According to RPBE//rev-vdW-DF2, the reaction Co(iPr-dad)2* → Co(iPr-dad)* + iPr-dad* on Co/Si-terminated CoSi(100) precovered with 3.8 I per nm² (1.56 nm² cell, iPr-dad: 1,4-diisopropyl-1,4-diazabutadiene) (remark: the barrier may be too high, as the path starts above the reactants' lowest state; the search may have missed a lower arrangement of the layer; a lower path may have been missed; DFT didn't follow the whole path; the reactant is unbound in this method, so this means little) has an energy barrier for the surface reaction from the adsorbed initial state of 2.21 eV.
According to rev-vdW-DF2, the elementary step CH₃CH₂I* → CH₂CH₂I* + H* on N(CH₃)₂-covered Mo(110) with 4.5 preadsorbed N(CH₃)₂ per nm² (1.12 nm² of surface per periodic cell) (remark: this method missed its lab check on clean surfaces' barriers; the program warned about an electronic state; the layer rearranges into a higher form than its reference, and a lower one may exist; a lower path, on which other bonds change too, may exist; a reactant or product has no intact minimum) has an energy barrier for the surface reaction from the adsorbed initial state of 1.04 eV.
At the optB88-vdW//rev-vdW-DF2 level, SiH₃CH₃* → CH₃* + SiH₃* on HfSi(210) (Si-term., b < c < a) (remark: the same calculation in rev-vdW-DF2 missed its lab check) shows an energy barrier for the surface reaction from the adsorbed initial state of 1.18 eV and a transition-state level on the energy profile, with the gas-phase reactant as zero of -0.02 eV.
According to rev-vdW-DF2, the reaction Ru(dmpd)2* → Ru(dmpd)* + dmpd* on Ru(10-15) precovered with 5.9 CO per nm² (1.69 nm² cell, dmpd: 2,4-dimethylpentadienyl) (remark: this method missed its lab check on clean surfaces' barriers; a lower path may have been missed; DFT didn't follow the whole path) has an energy barrier for the surface reaction from the adsorbed initial state of 0.17 eV.
According to optB88-vdW//rev-vdW-DF2, the reaction SiH3CH3* → SiH2CH3* + H* on Si-terminated Mo3Si(110) precovered with 11.1 C per nm² (1.35 nm² cell) (remark: the same calculation in rev-vdW-DF2 missed its lab check on clean surfaces' barriers; the surface itself rearranges; the layer rearranges into a lower form than its reference; an adsorbed state may be short-lived; it may split as it lands; the layer has a lower arrangement that the search missed; counts from the reactant's rearranged layer; may include a further rebuilding of the surface) has an energy barrier for the surface reaction from the adsorbed initial state of 0.56 eV.
At the optB88-vdW//rev-vdW-DF2 level, RuCl(CO)(ads) → Ru(CO)(ads) + Cl(ads) on RuAl(110) with mixed Al/Ru termination (remark: the same calculation in rev-vdW-DF2 missed its lab check) shows an energy barrier for the surface reaction from the adsorbed initial state of 0.48 eV.
According to r²SCAN+rVV10//rev-vdW-DF2, the reaction cyclo[C(CH2)CCHCHCH]* → cyclo[CCCHCHCH]* + CH2* on Si-terminated ZrSi2(021) (axes c < a < b) (remark: the same calculation in rev-vdW-DF2 missed its lab check; the barrier may be far too high, as the path may not begin at the reactant's lowest pose) has an energy barrier for the surface reaction from the adsorbed initial state of 1.49 eV.
At the r²SCAN+rVV10//rev-vdW-DF2 level, dissociation of adsorbed Ir(C₂H₄) into Ir* and C₂H₄* on Ir(100) (remark: the same calculation in rev-vdW-DF2 missed its lab check; an earlier saddle may be higher) shows an energy barrier for the surface reaction from the adsorbed initial state of 0.68 eV.
At the rev-vdW-DF2 level, the reaction SiHCl3* → SiCl3* + H* on Si-terminated IrSi(011) (axes b < a < c) precovered with 2.5 CH2CHCH2 per nm² (1.57 nm² cell) (remark: this method missed its lab check on clean surfaces' barriers; the saddle has no imaginary mode on a rigid slab) shows an energy barrier for the surface reaction from the adsorbed initial state of 0.81 eV, a transition-state level on the energy profile, with the gas-phase reactant as zero of 0.42 eV and a ΔETS relative to the clean surface (gas-phase reference for both) of 0.85 eV.
At the rev-vdW-DF2 level, H atom transfer from adsorbed CH₃CH(CH₃)NCHCHNC(CH₂)CH₃ to the Al-terminated NiAl(100) surface, leaving CH₃C(CH₂)NCHCHNC(CH₃)CH₃* (remark: this method missed its lab check) shows an energy barrier for the surface reaction from the adsorbed initial state of 0.54 eV and a transition-state level on the energy profile, with the gas-phase reactant as zero of -4.48 eV.
At the rev-vdW-DF2 level, the surface reaction Nb(CH₃)₃Cl₂* → Nb(CH₃)₃Cl* + Cl* over Si-terminated NbSi₂(10-12) with a preadsorbed Cl density of 7.8 per nm² (1.53 nm² of surface per periodic cell) (remark: this method missed its lab check on clean surfaces' barriers; the surface itself rearranges; an adsorbed state may be short-lived; the layer has a lower arrangement that the search missed; the layer rearranges into a higher form than its reference, and a lower one may exist) shows an energy barrier for the surface reaction from the adsorbed initial state of 3.35 eV.
At the optB88-vdW//rev-vdW-DF2 level, the reaction Hdmap* → dmap* + H* on Al/Cu-terminated θ-CuAl2(101) (Hdmap: 1-dimethylamino-2-propanol, dmap: 1-dimethylamino-2-propoxide) (remark: the same calculation in rev-vdW-DF2 missed its lab check) shows an energy barrier for the surface reaction from the adsorbed initial state of 0.34 eV and a transition-state level on the energy profile, with the gas-phase reactant as zero of -1.19 eV.
At the rev-vdW-DF2 level, the surface step RhO(acac)* → RhO* + acac* on the Rh(100) surface (acac: acetylacetonate) (remark: this method missed its lab check) shows an energy barrier for the surface reaction from the adsorbed initial state of 0.72 eV.
According to r²SCAN+rVV10//rev-vdW-DF2, the reaction SiH3Cl* → SiH2Cl* + H* on Si-terminated TaSi2(10-12) precovered with 7.9 Br per nm² (1.53 nm² cell) (remark: the same calculation in rev-vdW-DF2 missed its lab check on clean surfaces' barriers; the surface itself rearranges; an adsorbed state may be short-lived; the layer has a lower arrangement that the search missed; may include a further rebuilding of the surface) has an energy barrier for the surface reaction from the adsorbed initial state of 1.10 eV.
At the RPBE//rev-vdW-DF2 level, the process Hf(NH₃)Cl(a) → Hf(HCl)(NH₂)(a) at the Hf/N-terminated HfN(100) surface (remark: the path's real top is probably higher; probably too high; only an estimate, as no saddle converged; a reactant or product has no intact minimum) shows an energy barrier for the surface reaction from the adsorbed initial state of 1.75 eV.
At the rev-vdW-DF2 level, the reaction Ti(CH3)2Cp2* → Ti(CH3)2(Cp)* + (Cp)* on Si-terminated C49-TiSi2(021) (axes a < c < b) (remark: this method missed its lab check; the path may rise further; the barrier may be far too high, as the path may not begin at the reactant's lowest pose; only an estimate, as no saddle converged) shows an energy barrier for the surface reaction from the adsorbed initial state of 1.47 eV and a transition-state level on the energy profile, with the gas-phase reactant as zero of 0.22 eV.
According to optB88-vdW//rev-vdW-DF2, AlHF₂* dissociation to AlF₂* + H* at the (111) surface of platinum (remark: the same calculation in rev-vdW-DF2 missed its lab check; the saddle is mainly another motion than the bond's breaking) has an energy barrier for the surface reaction from the adsorbed initial state of 0.01 eV and a transition-state level on the energy profile, with the gas-phase reactant as zero of -0.96 eV.
According to rev-vdW-DF2, SiFI₃(ads) → SiFI₂(ads) + I(ads) on CoSi₂(110) with mixed Co/Si termination (remark: this method missed its lab check) has an energy barrier for the surface reaction from the adsorbed initial state of 0.14 eV and a transition-state level on the energy profile, with the gas-phase reactant as zero of -0.90 eV.
At the r²SCAN+rVV10//rev-vdW-DF2 level, the reaction Rh(CH2CHCH2)(CO)2* → Rh(CH2CHCH)(CO)2* + H* on Si-terminated MnP-type RhSi(011) (axes b < a < c) precovered with 3.8 CH2CHCH2 per nm² (1.58 nm² of surface per periodic cell) (remark: the same calculation in rev-vdW-DF2 missed its lab check on clean surfaces' barriers; the layer has a lower arrangement that the search missed; the barrier may be far too high, as the path may not begin at the reactant's lowest pose; the barrier may be too low, as DFT didn't follow the whole path) shows an energy barrier for the surface reaction from the adsorbed initial state of 1.44 eV and a ΔETS relative to the clean surface (gas-phase reference for both) of 1.00 eV.
At the optB88-vdW//rev-vdW-DF2 level, surface reaction Si₃H₈* → SiH₃SiH₂* + SiH₃* over Si-terminated tetragonal MoSi₂(112) pre-covered by 6.5 Br atoms per square nanometre (1.24 nm² of surface per periodic cell) (remark: the same calculation in rev-vdW-DF2 missed its lab check on clean surfaces' barriers; the surface itself rearranges; the layer has a lower arrangement that the search missed; the barrier may be too high, as the path starts above the reactants' lowest state; the layer rearranges into a higher form than its reference, and a lower one may exist) shows an energy barrier for the surface reaction from the adsorbed initial state of 1.94 eV.
At the optB88-vdW//rev-vdW-DF2 level, SiH₃N(CH₃)₂* → N(CH₃)₂* + SiH₃* on tetragonal WSi₂(112) (Si-terminated) with 14.5 Si/nm² preadsorbed (1.24 nm² of surface per periodic cell) (remark: the same calculation in rev-vdW-DF2 missed its lab check on clean surfaces' barriers; the search may have missed a lower arrangement of the layer) shows an energy barrier for the surface reaction from the adsorbed initial state of 0.53 eV, a transition-state level on the energy profile, with the gas-phase reactant as zero of -0.69 eV and a ΔETS relative to the clean surface (gas-phase reference for both) of 0.00 eV.
At the RPBE//rev-vdW-DF2 level, CH₃NC(CH₃)NCH₂* dissociation into CH₃NC(CH₃)N* + CH₂* on ScSi(010) with a mixed Sc/Si termination (c < a < b) shows an energy barrier for the surface reaction from the adsorbed initial state of 1.29 eV and a transition-state level on the energy profile, with the gas-phase reactant as zero of -0.90 eV.
According to rev-vdW-DF2, the reaction AlH3(N(CH3)3)* → AlH2(N(CH3)3)* + H* on Al/Sc-terminated Al3Sc(111) precovered with 2.5 (MeCp) per nm² (2.03 nm² of surface per periodic cell) (remark: this method missed its lab check on clean surfaces' barriers; the surface itself rearranges; the layer rearranges into a higher form than its reference, and a lower one may exist; it may split as it lands; may include a further rebuilding of the surface) has an energy barrier for the surface reaction from the adsorbed initial state of 0.29 eV.
At the RPBE//rev-vdW-DF2 level, H atom transfer from adsorbed CH₃NH₂ to the Si-terminated Mo₅Si₃(110) surface, leaving CH₃NH* shows an energy barrier for the surface reaction from the adsorbed initial state of 0.92 eV and a transition-state level on the energy profile, with the gas-phase reactant as zero of 0.51 eV.